Q: What does GAM give for tetragonal Zn2GeO4 (I-42m)?
A: The one-third of the trace of the high-frequency dielectric tensor is 3.362, the orientationally averaged refractive index in the long-wavelength limit is 1.833 and the ne − no is 0.018.
When Zn2GeO4 (hexagonal, R-3) is measured, the refractive index is 1.802 (at 589 nm, along c).

Q: What does r2SCAN+D3(BJ) give for tetragonal LaYV2O8 (I-4m2)?
A: The one-third of the trace of the high-frequency dielectric tensor is 3.968, the orientationally averaged refractive index in the long-wavelength limit is 1.992 and the ne − no is 0.193.

Task: estimate the SOGGA11 result for tetragonal Li2AlBSe4 (I-4).
Answer: one-third of the trace of the high-frequency dielectric tensor 5.642, orientationally averaged refractive index in the long-wavelength limit 2.375 and ne − no 0.054

Q: What does DFT-PBEsol give for monoclinic RbKAuAs (P21/m) (under biaxial strain of -0.75% in the (010) plane) (remark: doubtful)?
A: The one-third of the trace of the high-frequency dielectric tensor is 7.258 and the orientationally averaged refractive index in the long-wavelength limit is 2.694.

Task: estimate the DFT-PBEsol result for tetragonal CaAgSbO4 (I-4) (constrained to the CaAgAsO4 lattice) (remark: doubtful).
Answer: one-third of the trace of the high-frequency dielectric tensor 3.766 and orientationally averaged refractive index in the long-wavelength limit 1.941

Q: What does DFT-PBEsol give for CsRbLi2Cl4 (Amm2)?
A: The one-third of the trace of the high-frequency dielectric tensor is 2.603 and the orientationally averaged refractive index in the long-wavelength limit is 1.613.

Task: estimate the DFT (r2SCAN) result for orthorhombic ordered Hg0.25Mg0.75Te (Amm2) (ε_[001] = +1%, uniaxial) (remark: doubtful).
Answer: one-third of the trace of the high-frequency dielectric tensor 6.370 and orientationally averaged refractive index in the long-wavelength limit 2.524

Q: What does DFT (r2SCAN) give for AgAuCdSiS4 (I-4) (remark: doubtful)?
A: The one-third of the trace of the high-frequency dielectric tensor is 6.810 and the orientationally averaged refractive index in the long-wavelength limit is 2.610.

Q: What does DFT-PBEsol give for SrSnTe2 (Cm) (remark: doubtful)?
A: The one-third of the trace of the high-frequency dielectric tensor is 20.61 and the orientationally averaged refractive index in the long-wavelength limit is 4.540.

Q: What does r2SCAN+D3(BJ)-ATM give for trigonal CaMg5P4 (P-3m1) (under biaxial strain of +1.6% in the (0001) plane)?
A: The one-third of the trace of the high-frequency dielectric tensor is 7.461, the orientationally averaged refractive index in the long-wavelength limit is 2.732 and the ne − no is 0.065.

Task: estimate the DFT (r2SCAN) result for monoclinic CsRbCaThSe4 (P2/m).
Answer: one-third of the trace of the high-frequency dielectric tensor 4.573 and orientationally averaged refractive index in the long-wavelength limit 2.139

Task: estimate the DFT-PBEsol result for cubic SrGeF6 (Fm-3m).
Answer: one-third of the trace of the high-frequency dielectric tensor 1.876, orientationally averaged refractive index in the long-wavelength limit 1.370, ne − no 0.000 and minimum optical phonon frequency ω_min at the Γ point (imaginary modes negative) -30.29 cm^-1

Task: estimate the DFT (r2SCAN) result for trigonal SnB2O3Br2 (P31m) (remark: doubtful).
Answer: one-third of the trace of the high-frequency dielectric tensor 6.194 and orientationally averaged refractive index in the long-wavelength limit 2.489

Q: What does HLE16 give for YScSbAsO8 (I-4m2)?
A: The one-third of the trace of the high-frequency dielectric tensor is 3.669, the orientationally averaged refractive index in the long-wavelength limit is 1.916 and the ne − no is 0.133.

Q: What does AM05 give for trigonal RbMgSbI6 (P312)?
A: The one-third of the trace of the high-frequency dielectric tensor is 4.227, the orientationally averaged refractive index in the long-wavelength limit is 2.056 and the ne − no is -0.309.

Task: estimate the DFT-PBEsol result for monoclinic Ca6SSe5 (C2/m).
Answer: one-third of the trace of the high-frequency dielectric tensor 5.740 and orientationally averaged refractive index in the long-wavelength limit 2.396

Q: What does DFT (r2SCAN) give for InGa2P3 (Cmc21) (+2.4% biaxial strain in the (100) plane) (remark: doubtful)?
A: The one-third of the trace of the high-frequency dielectric tensor is 9.619 and the orientationally averaged refractive index in the long-wavelength limit is 3.102.

Q: What does DFT (r2SCAN) give for trigonal ordered CdSe0.5Te0.5 (P3m1) (remark: doubtful)?
A: The one-third of the trace of the high-frequency dielectric tensor is 7.039 and the orientationally averaged refractive index in the long-wavelength limit is 2.653.

Task: estimate the DFT-PBEsol result for TlInTi2O7 (C2).
Answer: one-third of the trace of the high-frequency dielectric tensor 5.023 and orientationally averaged refractive index in the long-wavelength limit 2.241

Task: estimate the DFT-PBEsol result for Mg4Cd2Te5Se (P1).
Answer: one-third of the trace of the high-frequency dielectric tensor 6.327 and orientationally averaged refractive index in the long-wavelength limit 2.515

Task: estimate the DFT (LDA) result for tetragonal ordered Cd0.2Mg0.8O (I-4m2).
Answer: one-third of the trace of the high-frequency dielectric tensor 3.528, orientationally averaged refractive index in the long-wavelength limit 1.878 and ne − no -0.022

Task: estimate the DFT-PBEsol result for monoclinic Na2CdSTe (Cm).
Answer: one-third of the trace of the high-frequency dielectric tensor 6.154 and orientationally averaged refractive index in the long-wavelength limit 2.481

Q: What does DFT-PBEsol give for tetragonal Rb2AsCl5 (I4mm) (constrained to the Rb2AsBr5 lattice)?
A: The one-third of the trace of the high-frequency dielectric tensor is 2.688, the orientationally averaged refractive index in the long-wavelength limit is 1.640 and the ne − no is -0.145.

Task: estimate the DFT-PBEsol result for trigonal ordered Mg0.25Cd0.75Te (P3m1) (remark: doubtful).
Answer: one-third of the trace of the high-frequency dielectric tensor 7.719 and orientationally averaged refractive index in the long-wavelength limit 2.778